Computed values

near-interface oxygen vacancy in a-HfO$_{2}$/a-SiO$_{2}$, 0.8 Å into the amorphous SiO2 from interface 1 by TASK (remark: one site in one model; one charge is only metastable; the same calculation in HSE06 missed its lab check) -> defect level (0/-1) above E$_{V}$ of a-HfO$_{2}$ 6.74 eV
near-interfacial V_O defect with one H atom added, a-HfO$_{2}$ on a-Al$_{2}$O$_{3}$, 5.0 Å into the amorphous Al2O3 from interface 1 by HISS (remark: one site in one model; a metastable level in HSE06; the same calculation in HSE06 missed its lab check) -> defect level (0/-1) above E$_{V}$ of a-HfO$_{2}$ 5.11 eV